First-principles data

We ran r2SCAN on Ru3Os6Ga3Al3GeSi8 in P-1 and found that its net moment is 0.00 μB/atom.

We ran r2SCAN on Ag₃S₂Tl in P3̄m1, #164 and found that its net moment is 0.00 μB/atom.

We ran r2SCAN+rVV10 with independent particles and HSE06's gap, at long wavelengths on N₂Na₂O₃ in P1̄, #2 (gap: HSE06, wavelength: 589, thickness: 500) and found that its long-wave refractive index by independent particles is 1.68 and its long-wave birefringence by independent particles is 0.523.

We ran r2SCAN on Al₁₅Si₄ in I4̄3d, #220 and found that its spin polarisation of the current, negative for the minority spin is 0.00 %, its lowest plasma frequency of any direction is 6.00 eV, its highest plasma frequency of any direction is 6.00 eV, its resistivity times mean free path is 11.1 10⁻¹⁶ Ω m², its resistivity times mean free path, along the best axis is 11.1 10⁻¹⁶ Ω m² and its resistivity times mean free path, along the worst axis is 11.1 10⁻¹⁶ Ω m².